DFT results

formula; system; theory; remark; reaction barrier with respect to the adsorbed initial state [eV]; energy of the transition state with respect to the infinitely separated reactants [eV]; reverse barrier from the adsorbed products [eV]
SiO2(101) (α-cristobalite, 4.9 single silanols/nm²); reaction O-H* + Pd(acac)2 → O-Pd(acac)* + Hacac (first ligand exchange), cell area 1.63 nm²; rev-vdW-DF2//r2SCAN+rVV10; r2SCAN+rVV10 missed its lab check on barriers; 1.12; -0.24; 0.40